Simulation summary

We ran phonons at Γ and the response to a field (r2SCAN+rVV10) on BeHgGeSe4 in I-4 and found that its ε_static as supplied to AMSET is 12.8 and its effective polar-mode energy E_po is 17 meV. When Mg2P2Se6 in P-31m (temperature: 300, carriers: holes, doping: 19) is calculated with phonons at Γ and the response to a field (r2SCAN+rVV10), the ε_static as supplied to AMSET is 8.5 and the effective polar-mode energy E_po is 35 meV. When LuCuCd2Se4 in P3m1 (temperature: 300, bands: hse06, carriers: electrons, doping: 19) is calculated with phonons at Γ and the response to a field (r2SCAN+rVV10), the ε_static as supplied to AMSET is 12.4 and the effective polar-mode energy E_po is 23 meV. When La2O2Te (lanthanum oxytelluride) in I4/mmm (temperature: 300, bands: hse06, carriers: holes, doping: 19) is calculated with phonons at Γ and the response to a field (r2SCAN), the ε_static as supplied to AMSET is 21.4 and the effective polar-mode energy E_po is 33 meV. When CuSr2LiN2 in C2/m (temperature: 300, bands: hse06, carriers: holes, doping: 19) is calculated with phonons at Γ and the response to a field (r2SCAN+rVV10), the ε_static as supplied to AMSET is 14.2 and the effective polar-mode energy E_po is 35 meV. We ran phonons at Γ and the response to a field (r2SCAN) on AlZn2CuS4 in I-4 (temperature: 300, bands: hse06, carriers: holes, doping: 19) and found that its ε_static as supplied to AMSET is 8.3 and its effective polar-mode energy E_po is 41 meV. We ran phonons at Γ and the response to a field (r2SCAN) on CaAl2Si2-type Mg2BaAs2 (temperature: 300, bands: hse06, carriers: electrons, doping: 19) and found that its ε_static as supplied to AMSET is 14.4 and its effective polar-mode energy E_po is 25 meV. We ran phonons at Γ and the response to a field (r2SCAN+rVV10) on GeSiSbP3 in Pnma (temperature: 300, bands: hse06, carriers: holes, doping: 19) and found that its ε_static as supplied to AMSET is 11.4 and its effective polar-mode energy E_po is 34 meV. We ran phonons at Γ and the response to a field (r2SCAN+rVV10) on ZrGeTe3Se in P21/m (temperature: 300, carriers: holes, doping: 18) and found that its ε_static as supplied to AMSET is 18.0 and its effective polar-mode energy E_po is 19 meV. When Dy2O2Te in I4/mmm is calculated with phonons at Γ and the response to a field (PBEsol), the ε_static as supplied to AMSET is 21.7 and the effective polar-mode energy E_po is 28 meV. When chalcopyrite zinc silicon phosphide (temperature: 300, carriers: electrons, doping: 19) is calculated with phonons at Γ and the response to a field (r2SCAN+rVV10), the ε_static as supplied to AMSET is 11.2 and the effective polar-mode energy E_po is 50 meV. When WBe4O7 in F-43m is calculated with phonons at Γ and the response to a field (r2SCAN), the ε_static as supplied to AMSET is 14.2 and the effective polar-mode energy E_po is 87 meV. When CuBe2BS4 in I-42m (temperature: 300, bands: hse06, carriers: holes, doping: 19) is calculated with phonons at Γ and the response to a field (r2SCAN), the ε_static as supplied to AMSET is 7.9 and the effective polar-mode energy E_po is 75 meV. We ran phonons at Γ and the response to a field (r2SCAN+rVV10) on In3AsTe3 in R3m (temperature: 300, bands: hse06, carriers: holes, doping: 19) and found that its ε_static as supplied to AMSET is 13.3 and its effective polar-mode energy E_po is 19 meV. We ran phonons at Γ and the response to a field (r2SCAN) on Be4ZnS5 in P21 and found that its ε_static as supplied to AMSET is 7.5 and its effective polar-mode energy E_po is 60 meV. We ran phonons at Γ and the response to a field (r2SCAN+rVV10) on BeICl in Immm (temperature: 300, bands: hse06, carriers: holes, doping: 19) and found that its ε_static as supplied to AMSET is 4.0 and its effective polar-mode energy E_po is 66 meV. We ran phonons at Γ and the response to a field (r2SCAN) on CoLiSeS in P3m1 (temperature: 300, bands: hse06, carriers: holes, doping: 19) and found that its ε_static as supplied to AMSET is 16.8 and its effective polar-mode energy E_po is 43 meV. When CuZn2GaS4 in I-4 (temperature: 300, bands: hse06, carriers: holes, doping: 19) is calculated with phonons at Γ and the response to a field (r2SCAN), the ε_static as supplied to AMSET is 9.0 and the effective polar-mode energy E_po is 40 meV.